1. cubic Y2O3, O-O pair (O_i–O_i), charge -2, atom: O with 1 O at 1.49 Å and 3 Y at 2.21 to 2.40 Å, part of the defect: PBEsol ΔSCF on r2SCAN geometries (remark: such values missed their lab check) ΔE_B(O 1s) relative to the perfect crystal 2.03 eV
2. amorphous Al2O3/amorphous InGaZn4O7 heterostructure, O atom (bonded to 2 Al at 1.84 to 1.89 Å and 1 Zn at 1.87 Å; 3.2 Å from the defect's centre; 0.3 Å into the amorphous Al2O3 from the interface) at C on O's site with added H (charge +3; 1.8 Å into the amorphous InGaZn4O7 from the interface) in a stack: PBEsol ΔSCF on HSE06 geometries (remark: atoms' shifts narrowly missed their lab check; one small model of the interface; includes a wider rearrangement of the stack; a lower structure may be missing; includes this model's interface dipole) O 1s binding energy shift relative to the average inside the defect-free amorphous InGaZn4O7 0.50 eV, initial-state term of the O 1s XPS chemical shift, measured from the mean peak position within the amorphous InGaZn4O7 layer of the model without the defect -0.27 eV, core-hole relaxation contribution to the O 1s chemical shift vs. the defect-free a-InGaZn4O7 interior average 0.77 eV
3. amorphous In-Ga-O with In:Ga = 1:5, O atom (neighbours Ga at 1.83 Å (which has 4 O), Ga at 1.90 Å (4 O), Ga at 2.05 Å (4 O); 2.29 Å from the defect) at an O vacancy holding one H (charge -1; as H on metal; the missing O was bonded to 3 Ga; nearest metals Ga at 1.8 Å, Ga at 1.9 Å, Ga at 2.2 Å, Ga at 3.3 Å and Ga at 3.9 Å): HSE06 ΔSCF on r2SCAN geometries (remark: not checked against measurements; a learned potential made the glass; metals trap two of the electrons, and in HSE06 such forms are almost never as stable as charge +1; without the cell's charged background, about 0.2 eV higher per unit of positive charge) ΔBE(O 1s) relative to the O mean in the defect-free film 0.16 eV
4. amorphous InGaZnO4 of low density (5.24 g/cm³), O atom (neighbours Ga at 1.85 Å (which has 4 O), Zn at 1.94 Å (4 O), In at 2.15 Å (4 O); 2.47 Å from the defect) at an O vacancy (charge +2; the missing O was bonded to 1 In, 1 Ga and 1 Zn; nearest metals In at 2.3 Å, Zn at 2.4 Å, Ga at 2.8 Å, In at 3.1 Å and Ga at 3.4 Å): HSE06 ΔSCF on r2SCAN geometries (remark: not checked against measurements; a learned potential made the glass; without the cell's charged background, about 0.2 eV higher per unit of positive charge) ΔBE(O 1s) relative to the O mean in the defect-free film 0.96 eV
5. amorphous HfO2/amorphous Al2O3 heterostructure, O atom (bonded to 3 Al at 1.84 to 1.92 Å and 1 Hf at 2.53 Å; 1.3 Å into the amorphous Al2O3 from the interface) in a stack: PBEsol ΔSCF on HSE06 geometries (remark: atoms' shifts narrowly missed their lab check; one small model of the interface; the band offset between the layers probably has the wrong sign) O 1s core-level shift with respect to the mean binding energy in the a-HfO2 interior 0.81 eV, initial-state contribution to the O 1s core-level shift relative to the mean line inside the amorphous HfO2 0.10 eV, electronic relaxation contribution to the O 1s BE shift from the average over interior oxygen atoms of the amorphous HfO2 0.71 eV
6. TiN(111)–monoclinic HfO2(001)–TiN(111) sandwich structure, O atom (bonded to 2 Hf at 1.99 to 2.00 Å and 1 Ti at 2.04 Å; 2.1 Å into the monoclinic HfO2(001) from the electrode's outer plane) in a stack: LAK ΔSCF on r2SCAN geometries (remark: atoms' shifts narrowly missed their lab check; one small model of the interface; the shift's zero is unsure by a few tenths of an eV) ΔE_B(O 1s) relative to the m-HfO2(001) average taken 3–5.5 Å from the metal electrode -0.54 eV
7. amorphous In-Ga-Zn-O (In:Ga:Zn = 3:1:2), O atom (neighbours In at 2.12 Å (which has 4 O), In at 2.17 Å (5 O), Zn at 2.18 Å (4 O), In at 2.22 Å (5 O); 2.54 Å from the defect) at interstitial H (charge -1; as H on metal; nearest metals Zn at 1.8 Å, In at 1.8 Å, Ga at 2.3 Å, Zn at 2.6 Å and In at 3.5 Å): HSE06 ΔSCF on r2SCAN geometries (remark: not checked against measurements; a learned potential made the glass; usually not the lowest form at this charge; without the cell's charged background, about 0.2 eV higher per unit of positive charge) ΔBE(O 1s) relative to the O mean in the defect-free film -0.27 eV
8. amorphous Al2O3/amorphous InGaZnO4 heterostructure, O atom (bonded to 1 Ga at 1.88 Å, 1 Zn at 1.91 Å, 1 Cu at 2.09 Å and 1 In at 2.27 Å; bonded to the added Cu; 3.4 Å into the amorphous InGaZnO4 from the interface) at Cu on Ga's site with added H (charge 0; spin moment 1 μB; 1.6 Å into the amorphous InGaZnO4 from the interface) in a stack: r2SCAN ΔSCF on HSE06 geometries (remark: atoms' shifts narrowly missed their lab check; one small model of the interface; the mean of any spin-split line) O 1s core-level shift (CLS) referenced to the same atom in the defect-free cell -0.57 eV
9. amorphous In-Zn oxide (In:Zn = 5:1), O atom (neighbours Zn at 2.07 Å (which has 5 O), In at 2.10 Å (4 O), In at 2.21 Å (5 O), In at 2.22 Å (5 O); 3.75 Å from the defect) at interstitial H (charge -1; as H on metal; nearest metals In at 1.9 Å, In at 1.9 Å, Zn at 2.8 Å, Zn at 2.9 Å and In at 3.1 Å): HSE06 ΔSCF on r2SCAN geometries (remark: not checked against measurements; a learned potential made the glass; usually not the lowest form at this charge; includes a lasting rearrangement of the glass; without the cell's charged background, about 0.2 eV higher per unit of positive charge) ΔBE(O 1s) relative to the O mean in the defect-free film -0.25 eV
10. sapphire (Al2O3), Rh on the Al site (Rh_Al), charge 0, atom: O with 3 Al at 1.85 to 2.01 Å and 1 Rh at 2.02 Å, 2.0 Å from the defect: HSE06 ΔSCF on r2SCAN geometries (remark: such values missed their lab check) ΔE_B(O 1s) relative to the perfect crystal 0.14 eV
11. quartz (SiO2) (P3_221), F-As pair (F_i–As_Si), charge 0, atom: O with 1 Si at 1.65 Å and 1 As at 1.73 Å, 1.7 Å from the defect: HSE06 ΔSCF on r2SCAN geometries (remark: such values missed their lab check) ΔE_B(O 1s) relative to the perfect crystal 0.19 eV
12. SiO2 on Si(001), O atom (bonded to 2 Si at 1.60 to 1.65 Å with an angle of 129°; 3.4 Å from the defect's centre; 1.4 Å into the amorphous SiO2 from the interface) at a Si dangling bond (backed by three Si, a model of the Pb1 centre) (charge -1; 0.4 Å into the Si from the interface) in a stack: r2SCAN ΔSCF on HSE06 geometries (remark: atoms' shifts narrowly missed their lab check; one small model of the interface) O 1s binding energy shift relative to the average inside the defect-free amorphous SiO2 -1.51 eV
13. amorphous In-Ga-Zn-O (In:Ga:Zn = 2:1:2), O atom (of a hydroxyl; neighbours Zn at 2.08 Å (which has 5 O), In at 2.29 Å (4 O); H at 0.967 Å; 0.97 Å from the defect) at interstitial H (charge -1; as a hydroxyl; nearest metals Zn at 2.5 Å, In at 2.7 Å, Ga at 2.7 Å, Ga at 2.9 Å and Ga at 3.0 Å): HSE06 ΔSCF on r2SCAN geometries (remark: a learned potential made the glass; it may ionize in a larger cell; metals trap two of the electrons, and in HSE06 such forms are almost never as stable as charge +1; includes a lasting rearrangement of the glass; without the cell's charged background, about 0.2 eV higher per unit of positive charge) ΔBE(O 1s) relative to the O mean in the defect-free film 0.67 eV
14. O-covered Mo(110) (0.50 ML, threefold sites, 2×1), O atom (bonded to C; O-C 1.14 Å; one of 3 alike) of intact adsorbed Mo(CO)6, coverage 0.89 per nm²: PBEsol ΔSCF on r2SCAN+rVV10 geometries (remark: not checked against measurements; at best metastable, as a reacted form is lower) chemical shift ΔE_b of the O 1s photoelectron line against C-bonded O in Mo hexacarbonyl vapour, on adding the substrate's work function before adsorption -1.86 eV
15. O-terminated TiN(111) (1 ML of O on the sites of the next N layer, with H on one third of the O atoms), O atom (bonded to Ru, and to 2 Ti of the surface) of intact adsorbed RuO4, coverage 1.08 per nm²: r2SCAN ΔSCF on r2SCAN+rVV10 geometries (remark: not checked against measurements; an idealized termination; partly dissociated, with a bond stretched by over 18%; a bond of the surface opens) O 1s core-electron binding energy shift (ΔCEBE) relative to O bound to Ru in an isolated RuO4 molecule once the adsorbate-free substrate's work function is added -5.61 eV, initial-state part of BE(O 1s) + Φ(adsorbate-free surface) − BE(1s of Ru-bonded O in RuO4 gas) -3.08 eV, final-state contribution to the O 1s core-level shift relative to O bonded to Ru in gas-phase RuO4, with the work function of the adsorbate-free surface added -2.53 eV
16. pristine CoSi2(111) terminated by a complete Si–Co–Si triple layer, O atom (bonded to C; one of 3 alike) of intact adsorbed Co(CO)3(NO), coverage 0.91 per nm²: r2SCAN ΔSCF on r2SCAN+rVV10 geometries (remark: not checked against measurements; at best metastable, as a reacted form is lower) O 1s core-electron binding energy shift (ΔCEBE) relative to O bound to C in an isolated Co(CO)3(NO) molecule once the adsorbate-free substrate's work function is added -1.95 eV, initial-state part of BE(O 1s) + Φ(adsorbate-free surface) − BE(1s of C-bonded O in Co(CO)3(NO) gas) 0.30 eV, final-state contribution to the O 1s core-level shift relative to O bonded to C in gas-phase Co(CO)3(NO), with the work function of the adsorbate-free surface added -2.25 eV
17. amorphous In-Ga-O with In:Ga = 3:1, O atom (of a hydroxyl; neighbours In at 2.20 Å (which has 6 O), In at 2.27 Å (6 O), In at 2.37 Å (5 O); H at 0.977 Å; 0.98 Å from the defect) at interstitial H (charge +1; as a hydroxyl; nearest metals In at 2.5 Å, In at 2.7 Å, In at 2.7 Å, In at 2.9 Å and In at 3.2 Å): LAK ΔSCF on r2SCAN geometries (remark: a learned potential made the glass; without the cell's charged background, about 0.2 eV higher per unit of positive charge) ΔBE(O 1s) relative to the O mean in the defect-free film 1.88 eV
18. rutile SnO2, Mg on the Sn site (Mg_Sn), charge -2, atom: O with 2 Sn at 1.99 to 2.01 Å and 1 Mg at 2.09 Å, 2.1 Å from the defect: HSE06 ΔSCF on r2SCAN geometries (remark: such values missed their lab check) ΔE_B(O 1s) relative to the perfect crystal -1.54 eV
19. amorphous In-Ga-Zn oxide (In:Ga:Zn = 1:1:4), O atom (neighbours Ga at 1.81 Å (which has 4 O), Ga at 1.87 Å (4 O), Zn at 1.99 Å (4 O); 3.89 Å from the defect) at interstitial H (charge -1; as H on metal; nearest metals Zn at 1.6 Å, Zn at 1.7 Å, Zn at 2.9 Å, Ga at 3.2 Å and In at 3.5 Å): HSE06 ΔSCF on r2SCAN geometries (remark: not checked against measurements; a learned potential made the glass; usually not the lowest form at this charge; includes a lasting rearrangement of the glass; without the cell's charged background, about 0.2 eV higher per unit of positive charge) ΔBE(O 1s) relative to the O mean in the defect-free film 0.86 eV
20. pristine ruthenium (0001) substrate, O atom (bonded to C, and to Ru of the surface) of intact adsorbed CF3COOH, coverage 0.99 per nm²: PBEsol ΔSCF on r2SCAN+rVV10 geometries (remark: not checked against measurements) O 1s core-electron binding energy shift (ΔCEBE) relative to O bound to C in an isolated CF3COOH molecule once the adsorbate-free substrate's work function is added -3.85 eV
21. amorphous Al2O3 on (-201) β-Ga2O3, O atom (bonded to 3 Ga at 1.83 to 1.95 Å; 2.9 Å from the defect's centre; 3.5 Å into the β-Ga2O3 from the interface) at an O vacancy with added H (charge +1; 1.0 Å into the β-Ga2O3 from the interface) in a stack: HSE06 ΔSCF (remark: atoms' shifts narrowly missed their lab check; one small model of the interface; the glass has partly ordered) core-level O 1s binding-energy shift (relative to the mean line inside the β-Ga2O3 without the defect) 0.58 eV
22. wurtzite ZnO, Hg on the Zn site (Hg_Zn), charge 0, atom: O with 3 Zn at 1.96 Å and 1 Hg at 2.24 Å, 2.2 Å from the defect: HSE06 ΔSCF on r2SCAN geometries (remark: such values missed their lab check) ΔE_B(O 1s) relative to the perfect crystal -0.23 eV
23. m-HfO2(001) on a-SiO2, O atom (bonded to 1 Si at 1.57 Å and 1 Hf at 1.95 Å with an angle of 165°; 2.6 Å from the defect's centre; 0.7 Å into the amorphous SiO2 from the interface) at an O vacancy (charge -2; 1.8 Å into the monoclinic HfO2 from the interface) in a stack: HSE06 ΔSCF (remark: atoms' shifts narrowly missed their lab check; one small model of the interface) O 1s core-level shift (CLS) referenced to the same atom in the defect-free cell -0.62 eV
24. amorphous In-Ga-Zn-O (In:Ga:Zn = 4:2:3), O atom (neighbours Zn at 1.92 Å (which has 3 O), Ga at 2.10 Å (5 O), In at 2.10 Å (5 O), In at 2.58 Å (6 O); 3.3 Å from the defect) at an O vacancy (charge 0; the missing O was bonded to 1 In, 1 Ga and 1 Zn; nearest metals Ga at 1.5 Å, In at 1.7 Å, Zn at 2.3 Å, In at 3.2 Å and Zn at 3.4 Å): LAK ΔSCF on r2SCAN geometries (remark: not checked against measurements; a learned potential made the glass) ΔBE(O 1s) relative to the O mean in the defect-free film -0.08 eV
25. amorphous In-Ga-Zn-O (In:Ga:Zn = 1:1:2), O atom (neighbours Ga at 1.82 Å (which has 4 O), Zn at 1.93 Å (4 O), In at 2.04 Å (5 O)), defect-free, quenched sample 5: LAK ΔSCF on r2SCAN geometries (remark: not checked against measurements; a learned potential made the glass) ΔBE(O 1s) relative to the O mean in the defect-free film -0.45 eV
26. sandwich of non-crystalline ZrO2 between TiN(001) slabs (oxygen content raised by 5.2 atoms per nm²), O atom (bonded to 2 Ti at 1.92 to 2.09 Å and 1 Zr at 2.03 Å; 2.5 Å from the defect's centre; 1.8 Å into the amorphous ZrO2 from the electrode's outer plane) at interstitial O (1.7 Å into the amorphous ZrO2 from the electrode's outer plane) in a stack: r2SCAN ΔSCF (remark: atoms' shifts narrowly missed their lab check; one small model of the interface; includes a wider rearrangement of the stack; atoms move off their sites) O 1s core-level shift (CLS) referenced to the same atom in the defect-free cell -0.54 eV
27. amorphous HfO2/amorphous InGa3Zn2O8 heterostructure, O atom (bonded to 1 N at 1.49 Å, 1 Ga at 1.91 Å and 1 Zn at 2.19 Å; bonded to the added N; 6.0 Å into the amorphous InGa3Zn2O8 from the interface) at an O vacancy with added N (charge +1; 6.7 Å into the amorphous InGa3Zn2O8 from the interface) in a stack: HSE06 ΔSCF (remark: atoms' shifts narrowly missed their lab check; one small model of the interface; includes a wider rearrangement of the stack) O 1s core-level shift (CLS) referenced to the same atom in the defect-free cell 2.11 eV
28. amorphous Ga-Zn oxide (Ga:Zn = 1:1), O atom (neighbours Ga at 1.85 Å (which has 4 O), Ga at 1.87 Å (4 O), Zn at 2.00 Å (3 O), Zn at 2.43 Å (4 O); 3.48 Å from the defect) at an O vacancy (charge 0; the missing O was bonded to 2 Ga and 1 Zn; nearest metals Ga at 1.4 Å, Zn at 1.8 Å, Ga at 2.1 Å, Ga at 3.3 Å and Zn at 3.3 Å): HSE06 ΔSCF on r2SCAN geometries (remark: not checked against measurements; a learned potential made the glass) ΔBE(O 1s) relative to the O mean in the defect-free film 0.24 eV
29. Si4O5N2/Si(001), O atom (bonded to 2 Si at 1.62 to 1.67 Å with an angle of 129°; 1.9 Å from the defect's centre; 5.2 Å into the amorphous Si4O5N2 from the interface) at a Si dangling bond (backed by two N and one O) with added F (charge 0; 4.1 Å into the amorphous Si4O5N2 from the interface) in a stack: HSE06 ΔSCF (remark: atoms' shifts narrowly missed their lab check; one small model of the interface) O 1s core-level shift (CLS) referenced to the same atom in the defect-free cell 0.32 eV
30. amorphous In-Ga-Zn-O (In:Ga:Zn = 1:2:1), O atom (neighbours Ga at 1.85 Å (which has 4 O), Ga at 1.86 Å (4 O), Ga at 1.88 Å (5 O); 2.97 Å from the defect) at an O vacancy holding one H (charge +1; as H on metal; the missing O was bonded to 3 Ga; nearest metals Ga at 1.9 Å, Ga at 2.3 Å, Ga at 2.3 Å, Zn at 2.5 Å and Ga at 3.4 Å): LAK ΔSCF on r2SCAN geometries (remark: not checked against measurements; a learned potential made the glass; without the cell's charged background, about 0.2 eV higher per unit of positive charge) ΔBE(O 1s) relative to the O mean in the defect-free film 0.36 eV
31. a-SiO2-coated a-InGaZnO4 (model structure 2), O atom (bonded to 1 H at 0.97 Å, 2 Zn at 1.99 to 2.02 Å and 1 In at 2.28 Å; bonded to the added H; 1.0 Å into the amorphous InGaZnO4 from the interface) at interstitial H (charge +1; 0.1 Å into the amorphous InGaZnO4 from the interface) in a stack: r2SCAN ΔSCF on HSE06 geometries (remark: atoms' shifts narrowly missed their lab check; one small model of the interface) O 1s core-level shift (CLS) referenced to the same atom in the defect-free cell 3.15 eV
32. Al2O3 layer on the (0001) surface of Al0.25Ga0.75N, O atom (bonded to 3 Al at 1.77 to 1.81 Å; 5.4 Å into the amorphous Al2O3 from the interface at the Ga face (0001) of Al0.25Ga0.75N) in a stack: HSE06 ΔSCF (remark: atoms' shifts narrowly missed their lab check; one small model of the interface; the glass has partly ordered) O 1s core-level shift with respect to the mean binding energy in the a-Al2O3 interior 0.45 eV